{"compound": "InGa2As3", "space_group": "Imm2", "system": "(100) surface, 8.1 Å film", "method": "DFT (LDA)", "mean distance to the nearest neighbour [Å]": 2.454, "distance between the film's outermost nuclei [Å]": 6.733, "shortest distance between two atoms [Å]": 2.414}